DFT results

r2SCAN+rVV10 predicts that the PdNi4Cu4(001) surface [I4/mmm, #139] (d_slab = 7.1 Å) has a theoretical bandgap energy of 0.0 eV.
HISS predicts that the (101) surface of Sc5PtNi4 [P4/mmm] (9.3 Å film) has a theoretical bandgap energy of 0.0 eV.